Crystal, System, Theory, Remark, Result
HCOOH* dissociation to CHOH* + O* on CO/Ru(0001) with 9.8 CO species/nm², supercell area of 1.02 nm², harmonic transition-state theory on rev-vdW-DF2, this method missed its lab check on clean surfaces' barriers, log10(k_f/s⁻¹) at 200 °C -3.2; log10(k_f/s⁻¹) at 300 °C -0.6; log10(k_f/s⁻¹) at 400 °C 1.2; log10 of the backward rate constant in site⁻¹ s⁻¹ at 300 °C and unit coverages 0.2
the reaction TiCpNCl3* → TiCpNCl2* + Cl* on N/Ti-terminated TiN(100), -, harmonic transition-state theory on RPBE//rev-vdW-DF2, -, log10(k_f/s⁻¹) at 200 °C 10.5; log10(k_f/s⁻¹) at 300 °C 11.0; log10(k_f/s⁻¹) at 400 °C 11.3; log10 of the backward rate constant in site⁻¹ s⁻¹ at 300 °C and unit coverages 6.0
surface reaction COOH_ads → CO_ads + OH_ads over Mo(321), -, harmonic transition-state theory on r2SCAN+rVV10//rev-vdW-DF2, the same calculation in rev-vdW-DF2 missed its lab check on barriers, log10(k_f/s⁻¹) at 200 °C 8.2; log10(k_f/s⁻¹) at 300 °C 9.1; log10(k_f/s⁻¹) at 400 °C 9.7; log10 of the backward rate constant in site⁻¹ s⁻¹ at 300 °C and unit coverages -7.4
Si(CH3)2* dissociation into SiCH3* and CH3* on W(110), -, harmonic transition-state theory on RPBE//rev-vdW-DF2, -, log10(k_f/s⁻¹) at 200 °C 11.2; log10(k_f/s⁻¹) at 300 °C 11.5; log10(k_f/s⁻¹) at 400 °C 11.7; log10 of the backward rate constant in site⁻¹ s⁻¹ at 300 °C and unit coverages 2.6
dissociation step *CCCC → *CCC + *C on the (111) facet of Al3Sc terminated by both Al and Sc, -, harmonic transition-state theory on r2SCAN+rVV10//rev-vdW-DF2, the same calculation in rev-vdW-DF2 missed its lab check on barriers, log10(k_f/s⁻¹) at 200 °C -0.1; log10(k_f/s⁻¹) at 300 °C 2.3; log10(k_f/s⁻¹) at 400 °C 4.0
elementary step CH3NH2* → CH3* + NH2* on θ-CuAl2(001) with Al termination, -, harmonic transition-state theory on optB88-vdW//rev-vdW-DF2, the same calculation in rev-vdW-DF2 missed its lab check on barriers, log10(k_f/s⁻¹) at 200 °C -5.7; log10(k_f/s⁻¹) at 300 °C -2.3; log10(k_f/s⁻¹) at 400 °C 0.0; log10 of the backward rate constant in site⁻¹ s⁻¹ at 300 °C and unit coverages -13.2; log10 of the reactive sticking coefficient at 300 °C -9.6
SiClCH3* → SiCH3* + Cl* on Ru/Si-terminated RuSi(110) with the CsCl structure, -, harmonic transition-state theory on optB88-vdW//rev-vdW-DF2, the same calculation in rev-vdW-DF2 missed its lab check on barriers, log10(k_f/s⁻¹) at 200 °C 7.2; log10(k_f/s⁻¹) at 300 °C 8.1; log10(k_f/s⁻¹) at 400 °C 8.8; log10 of the backward rate constant in site⁻¹ s⁻¹ at 300 °C and unit coverages 12.0
BO dissociation step (BO* → B* + O*) on PtSi(011) with Si termination in the b < a < c setting, -, harmonic transition-state theory on r2SCAN+rVV10//rev-vdW-DF2, the same calculation in rev-vdW-DF2 missed its lab check on barriers, log10(k_f/s⁻¹) at 200 °C -15.0; log10(k_f/s⁻¹) at 300 °C -10.0; log10(k_f/s⁻¹) at 400 °C -6.6